DFT results

* B-niobium pentoxide, cadmium substitutional on niobium: DD-RSH-CAM transition level ε(−2/−3) measured from the VBM 2.20 eV, transition level ε(−2/−3) measured down from the CBM 2.62 eV
* CdI2-type hafnium disulfide, interstitial cobalt atom: r2SCAN+rVV10 with HSE06 band edges (remark: a lower state may be missing; less sure for a partly filled d or f shell) transition level ε(+2/+1) measured from the VBM 0.58 eV, transition level ε(+2/+1) measured down from the CBM 1.28 eV, transition level ε(+1/−1) measured from the VBM 1.66 eV, transition level ε(+1/−1) measured down from the CBM 0.20 eV
* Nb_N in free-standing monolayer h-BN: dielectric-dependent range-separated hybrid r2SCAN (remark: such values missed their lab check) transition level ε(+2/+1) measured from the VBM -0.01 eV, absolute (+2/+1) transition level (vacuum level = 0) -7.85 eV
* 4H-SiC [P63mc], F on C's site next to a vacancy of C, on the quasi-cubic site of C and the quasi-cubic site of C, net spin 1 μB at charge +2 and 0 μB at charge +1, in a metastable form at charge +1: r2SCAN (remark: this method missed its lab check) transition level ε(+2/+1) measured from the VBM 0.97 eV, transition level ε(+2/+1) measured down from the CBM 1.64 eV